DFT results

When an Au interstitial in monoclinic hafnium oxide (charge +2, spin 1/2, about Ci symmetry, nucleus: Hf with 7 O at 2.04 to 2.22 Å, 2.99 Å from the atom with the most spin, mean of 2 alike) is calculated with r²SCAN on HSE06 geometries (remark: this charge is never the stable one), the net spin on the atom (in its Voronoi cell) is -0.004 electrons.
When the gas-phase reaction Co(MeCp)(chd) + H2 → CoH(chd) + MeCpH (chd: 1,3-cyclohexadiene) is calculated with transition-state theory on CCSD(T)//PBE0-D3(BJ) (remark: not checked against measurements; the saddle lies below the separated products; a large T1 diagnostic; the products need a change of spin; oxidative addition wasn't searched), the log10 of the rate per molecule in s⁻¹ under 100 Pa of the co-reactant (200 °C) is -18.7, the log10 of the rate per molecule in s⁻¹ under 100 Pa of the co-reactant (300 °C) is -14.8 and the log10 of the rate per molecule in s⁻¹ under 100 Pa of the co-reactant (400 °C) is -12.0.
We ran ωB97M(2)//PBE0-D3(BJ) on the gas-phase reaction Al(CH3)Cl2 → Al(CH3)Cl + Cl (remark: not checked against measurements) and found that its reaction enthalpy at 298 K is 496.5 kJ/mol.
When wurtzite GaN with O on 6.25% of the anion sites and compensating vacancies on 2.08% of the cation sites (stress-free, Ga47N45O3 cell) is calculated with r²SCAN+rVV10, the effective coordination number of Ga is 4.0, the mean bond length of Ga is 1.939 Å, the effective coordination number of N is 4.0, the mean bond length of N is 1.941 Å, the effective coordination number of O is 3.0 and the mean bond length of O is 1.896 Å.
When the gas-phase dissociative ionization e⁻ + BH(NEtMe) → BH + NEtMe⁺ (rearranged) + 2 e⁻ is calculated with CCSD(T)//ωB97X-D3(BJ) (remark: not checked against measurements), the thermochemical threshold energy at 0 K is 9.73 eV.
We ran DFT (r2SCAN) on a Ga atom (bonded to 4 O and 1 H; to 4 O without the defect; 1.80 Å from the defect) at an O vacancy holding one H (charge +1; as H on metal; the missing O was bonded to 1 In and 2 Zn; nearest metals Zn at 1.8 Å, In at 2.2 Å, Zn at 2.3 Å, In at 2.8 Å and Ga at 3.1 Å) in amorphous InGaZnO4 generated with a cooling rate of 270 K/ps (remark: not checked against measurements; a learned potential made the glass; includes a lasting rearrangement of the glass; without the cell's charged background, about 0.2 eV higher per unit of positive charge; with the core hole its sign may differ) and found that its initial-state Ga 1s binding-energy shift (relative to its element's mean in the defect-free film) is 0.32 eV and its initial-state Ga 1s binding-energy shift (relative to the same atom without the defect) is -0.01 eV.
When an isolated pair of neutral B and Pt atoms (lowest electronic state found, classical scattering by the repulsive part of the potential, by centre-of-mass energy) is calculated with scalar-relativistic ωB97M-V (remark: not checked against measurements), the momentum-transfer cross section (at 100 eV) is 2.52 Å², the momentum-transfer cross section (at 300 eV) is 1.53 Å², the momentum-transfer cross section (at 1000 eV) is 0.742 Å² and the momentum-transfer cross section (at 3000 eV) is 0.339 Å².
When charge-compensated Sc-doped tetragonal Hf0.5Zr0.5O2 (P42/nmc) with Sc on 6.25% of cation sites and vacancies on 1.56% of O sites (clamped to the polar phase's (001) plane at 0% biaxial strain, in its own lowest orientation, one quasi-random Hf15Zr15Sc2O63 cell) is calculated with DFT (LDA) (remark: the same calculation in r2SCAN+rVV10 missed its lab check; linear only in small fields; functionals disagree widely), the mean static permittivity (at fixed strain) is 49.9, the static permittivity normal to the film (at fixed strain, with its fourfold axis in the film's plane) is 63.0, the lowest principal static permittivity (at fixed strain) is 20.0, the middle principal static permittivity (at fixed strain) is 61.0 and the highest principal static permittivity (at fixed strain) is 68.8.
We ran HSE06 on r²SCAN+rVV10 geometries on B1-phase AlN with Zn occupying 6.25% and W occupying 2.08% of cation sites (stress-free, one quasi-random Al44Zn3WN48 cell) (remark: the same calculation in r2SCAN+rVV10 missed its lab check) and found that its energy relative to the wurtzite phase is 303.7 meV per formula unit.
When the aqueous cleavage of the Sb-O bond of Sb(OH)2-OSb(OH)2 (a cluster model of the native oxide of a III-V compound of Sb) by F⁻ (3 further explicit waters, etchant at 1 mol/L, associative path) is calculated with LC-ωPBE-D3(BJ)/SMD//B3LYP-D4 (remark: this method missed its lab check), the Gibbs energy of the third intermediate relative to the separated reactants (adduct, 25 °C) is 62.9 kJ/mol and the Gibbs energy of the product complex relative to the separated reactants (25 °C) is 40.9 kJ/mol.
When the Langmuir–Hinshelwood step cyclo[CCHCHCHCHCH](a) + O(a) → cyclo[CCCHCHCHCH](a) + OH(a) over Rh(111) is calculated with rev-vdW-DF2 (remark: this method missed its lab check), the activation barrier from the separately adsorbed reactants is 1.51 eV.
We ran harmonic transition-state theory on rev-vdW-DF2 on the *TaH2 + *H → *TaH + *H2 step over N-terminated ε-phase TaN(10-11) (remark: this method missed its lab check on barriers; freeing the products takes more than this barrier; an earlier saddle may be higher; a reactant or product has no intact minimum) and found that its log10 of the forward rate constant in s⁻¹ (200 °C, per site at unit coverages) is -2.2, its log10 of the forward rate constant in s⁻¹ (300 °C, per site at unit coverages) is 0.6 and its log10 of the forward rate constant in s⁻¹ (400 °C, per site at unit coverages) is 2.5.